{"formula": "bare tungsten(110)", "case": "MoF6 adsorbed on a full inhibitor layer of butanethiol (bound by BuSH → C4H9S* + ½ H2; 6.1 per nm²), less one molecule per cell,, 1.48 nm² periodic slab model", "xc": "transition-state theory on r2SCAN+rVV10", "remark": "not checked against measurements; the inhibitors move aside, over an unknown barrier; the reference layer relaxed to a lower form; with estimated vibrations", "Arrhenius desorption activation energy of the intact molecule at 400 °C [eV]": 3.54, "log10 of the attempt frequency for molecular desorption in s⁻¹ at 400 °C": 16.6, "common logarithm of k_des in s⁻¹ for the molecularly adsorbed species leaving intact at 250 °C": -17.5, "common logarithm of k_des in s⁻¹ for the molecularly adsorbed species leaving intact at 400 °C": -9.9, "common logarithm of k_des in s⁻¹ for the molecularly adsorbed species leaving intact at 550 °C": -5.1}
{"formula": "clean TiN(100)", "case": "Mo(CO)6 adsorbed on a full inhibitor layer of 1,2,4-triazole (bound by triazole → C2H2N3* + ½ H2; 5.6 per nm²), less one molecule per cell,, 1.78 nm² periodic slab model", "xc": "transition-state theory on optB88-vdW//r2SCAN+rVV10", "remark": "not checked against measurements; with estimated vibrations", "Arrhenius desorption activation energy of the intact molecule at 250 °C [eV]": 0.87, "common logarithm of k_des in s⁻¹ for the molecularly adsorbed species leaving intact at 150 °C": 6.1, "common logarithm of k_des in s⁻¹ for the molecularly adsorbed species leaving intact at 250 °C": 8.1, "common logarithm of k_des in s⁻¹ for the molecularly adsorbed species leaving intact at 350 °C": 9.4}
{"formula": "bare ruthenium(0001)", "case": "bis(cyclopentadienyl)cobalt adsorbed on a full inhibitor layer of (dimethylamino)trimethylsilane (bound by SiMe3(NMe2) → SiC5H14N* + ½ H2; 1.9 per nm²), 1.57 nm² periodic slab model", "xc": "transition-state theory on r2SCAN+rVV10", "remark": "not checked against measurements; with estimated vibrations", "Arrhenius desorption activation energy of the intact molecule at 250 °C [eV]": 0.52, "log10 of the attempt frequency for molecular desorption in s⁻¹ at 250 °C": 16.5, "common logarithm of k_des in s⁻¹ for the molecularly adsorbed species leaving intact at 150 °C": 10.2, "common logarithm of k_des in s⁻¹ for the molecularly adsorbed species leaving intact at 250 °C": 11.4, "common logarithm of k_des in s⁻¹ for the molecularly adsorbed species leaving intact at 350 °C": 12.2}
{"formula": "AlN(0001), with NH2 on three in four of the top Al atoms and NH3 on the rest, carrying the product of N-H* + MoO2(acac)2 → N-MoO(OH)(acac)2*", "case": "H2 adsorbed, 1.00 nm² periodic slab model", "xc": "transition-state theory on rev-vdW-DF2//r2SCAN+rVV10", "remark": "not checked against measurements; the polar slab has an unscreened field; the precursor's own reaction is doubtful; the reference surface relaxed to a lower form", "Arrhenius desorption activation energy of the intact molecule at 250 °C [eV]": 0.04, "common logarithm of k_des in s⁻¹ for the molecularly adsorbed species leaving intact at 150 °C": 12.8, "common logarithm of k_des in s⁻¹ for the molecularly adsorbed species leaving intact at 250 °C": 12.9, "common logarithm of k_des in s⁻¹ for the molecularly adsorbed species leaving intact at 350 °C": 13.0, "common logarithm of k_des in s⁻¹ for the molecularly adsorbed species leaving intact at 450 °C": 13.0}
{"formula": "wurtzite CoO(0001) with 5.7 bridging OH per nm² (a model of cobalt's native oxide)", "case": "H2O adsorbed on a full inhibitor layer of 3-hexyne (bound by hexyne + H* → C6H11*; 2.8 per nm²), 1.40 nm² cell", "xc": "transition-state theory on r2SCAN+rVV10", "remark": "this method missed its lab check on layers' densities and losses; includes a rearrangement of the surface", "Arrhenius desorption activation energy of the intact molecule at 250 °C [eV]": 0.83, "log10 of the attempt frequency for molecular desorption in s⁻¹ at 250 °C": 17.2, "common logarithm of k_des in s⁻¹ for the molecularly adsorbed species leaving intact at 150 °C": 7.2, "common logarithm of k_des in s⁻¹ for the molecularly adsorbed species leaving intact at 250 °C": 9.2, "common logarithm of k_des in s⁻¹ for the molecularly adsorbed species leaving intact at 350 °C": 10.4, "common logarithm of k_des in s⁻¹ for the molecularly adsorbed species leaving intact at 450 °C": 11.3}
{"formula": "amorphous HfO2 with 6.7 OH per nm²", "case": "HfCl4 adsorbed on a full inhibitor layer of trichloro(propyl)silane (bound by Si(nPr)Cl3 + H* → SiC3H7Cl2* + HCl; 2.5 per nm²), less one molecule per cell,, 1.19 nm² cell", "xc": "transition-state theory on HSE06-D3(BJ)//r2SCAN+rVV10", "remark": "not checked against measurements; one patch of a glass that a learned potential made; with estimated vibrations", "Arrhenius desorption activation energy of the intact molecule at 250 °C [eV]": 2.14, "common logarithm of k_des in s⁻¹ for the molecularly adsorbed species leaving intact at 150 °C": -7.1, "common logarithm of k_des in s⁻¹ for the molecularly adsorbed species leaving intact at 250 °C": -2.2, "common logarithm of k_des in s⁻¹ for the molecularly adsorbed species leaving intact at 350 °C": 1.1}
{"formula": "amorphous MoO3 with 4.1 OH per nm² (a model of molybdenum's native oxide), carrying the product of O-H* + Ru(EtCp)2 → O-Ru(EtCp)* + EtCpH", "case": "H2 adsorbed, 1.46 nm² periodic slab model", "xc": "transition-state theory on optB88-vdW//r2SCAN+rVV10", "remark": "not checked against measurements; one patch of a glass that a learned potential made; the reference surface relaxed to a lower form", "Arrhenius desorption activation energy of the intact molecule at 250 °C [eV]": 0.05, "common logarithm of k_des in s⁻¹ for the molecularly adsorbed species leaving intact at 150 °C": 12.0, "common logarithm of k_des in s⁻¹ for the molecularly adsorbed species leaving intact at 250 °C": 12.2, "common logarithm of k_des in s⁻¹ for the molecularly adsorbed species leaving intact at 350 °C": 12.2, "common logarithm of k_des in s⁻¹ for the molecularly adsorbed species leaving intact at 450 °C": 12.2}
{"formula": "bare Mo(110)", "case": "tris(tert-butoxy)(hydroxy)silane adsorbed on a full inhibitor layer of aniline (bound by aniline → C6H6N* + ½ H2; 2.6 per nm²), 1.54 nm² cell", "xc": "transition-state theory on optB88-vdW//r2SCAN+rVV10", "remark": "not checked against measurements; with estimated vibrations", "Arrhenius desorption activation energy of the intact molecule at 250 °C [eV]": 1.06, "common logarithm of k_des in s⁻¹ for the molecularly adsorbed species leaving intact at 150 °C": 7.0, "common logarithm of k_des in s⁻¹ for the molecularly adsorbed species leaving intact at 250 °C": 9.5, "common logarithm of k_des in s⁻¹ for the molecularly adsorbed species leaving intact at 350 °C": 11.1}
{"formula": "bare Cu(111)", "case": "RuO4 adsorbed on a full inhibitor layer of octylphosphonic acid (bound by OctPO3H2 → PC8H18O3* + ½ H2; 5.4 per nm²), less one molecule per cell,, 1.48 nm² cell", "xc": "transition-state theory on r2SCAN+rVV10", "remark": "not checked against measurements; it binds more strongly between the inhibitors; the reference layer relaxed to a lower form; with estimated vibrations", "Arrhenius desorption activation energy of the intact molecule at 250 °C [eV]": 0.50, "log10 of the attempt frequency for molecular desorption in s⁻¹ at 250 °C": 15.4, "common logarithm of k_des in s⁻¹ for the molecularly adsorbed species leaving intact at 150 °C": 9.4, "common logarithm of k_des in s⁻¹ for the molecularly adsorbed species leaving intact at 250 °C": 10.6, "common logarithm of k_des in s⁻¹ for the molecularly adsorbed species leaving intact at 350 °C": 11.3}
{"formula": "amorphous SiO2 with 4.1 OH per nm², carrying the product of O-H* + Ru(cymene)(chd) → O-Ru(cymene)(chd·H)*", "case": "H2 adsorbed, 1.45 nm² cell", "xc": "transition-state theory on rev-vdW-DF2//r2SCAN+rVV10", "remark": "not checked against measurements; one patch of a glass that a learned potential made; the precursor's own reaction is doubtful; the slab has a lower form", "Arrhenius desorption activation energy of the intact molecule at 250 °C [eV]": 0.04, "common logarithm of k_des in s⁻¹ for the molecularly adsorbed species leaving intact at 150 °C": 11.5, "common logarithm of k_des in s⁻¹ for the molecularly adsorbed species leaving intact at 250 °C": 11.7, "common logarithm of k_des in s⁻¹ for the molecularly adsorbed species leaving intact at 350 °C": 11.7, "common logarithm of k_des in s⁻¹ for the molecularly adsorbed species leaving intact at 450 °C": 11.7}
{"formula": "amorphous Al2O3 bearing 7.2 fluorine atoms per square nanometer", "case": "(1-ethyl-1,4-cyclohexadiene)(ethylbenzene)ruthenium adsorbed, 1.11 nm² periodic slab model", "xc": "transition-state theory on ωB97M-V//r2SCAN+rVV10", "remark": "not checked against measurements; one patch of a glass that a learned potential made; the slab has a lower form", "Arrhenius desorption activation energy of the intact molecule at 250 °C [eV]": 1.41, "common logarithm of k_des in s⁻¹ for the molecularly adsorbed species leaving intact at 150 °C": 2.1, "common logarithm of k_des in s⁻¹ for the molecularly adsorbed species leaving intact at 250 °C": 5.4, "common logarithm of k_des in s⁻¹ for the molecularly adsorbed species leaving intact at 350 °C": 7.5, "common logarithm of k_des in s⁻¹ for the molecularly adsorbed species leaving intact at 450 °C": 9.1}
{"formula": "(2×1)-reconstructed Si(100) with each dimer capped by one NH2 and one H (NH2 groups all on the same side of the row)", "case": "tricarbonyl(2,3-dimethylbutadiene)ruthenium adsorbed, 1.18 nm² periodic slab model", "xc": "transition-state theory on r2SCAN+rVV10", "remark": "not checked against measurements", "Arrhenius desorption activation energy of the intact molecule at 250 °C [eV]": 0.51, "log10 of the attempt frequency for molecular desorption in s⁻¹ at 250 °C": 17.8, "common logarithm of k_des in s⁻¹ for the molecularly adsorbed species leaving intact at 150 °C": 11.7, "common logarithm of k_des in s⁻¹ for the molecularly adsorbed species leaving intact at 250 °C": 12.9}